Q: What does HSE06 give for InB3N4 (space group Cm, #8)?
A: The CBM effective mass is 0.44 m_0.

Q: What does HSE06 give for Co2CaO6 (space group P-31m, #162) (+0.75% uniaxial strain along [11-20]) (remark: doubtful: the cells may be in different spin or electronic states, so their differences needn't come from the stated change)?
A: The average volume per atom is 11.3 Å3/atom.

Q: What does HSE06 give for α-Li3BN2?
A: The calculated min. direct gap is 5.267 eV.

Task: estimate the LDA result for SnPbCdSe3 (space group P3m1, #156) (remark: doubtful: the gap is so narrow that the bands may be crossed or inverted).
Answer: calculated electronic band gap 0.05 eV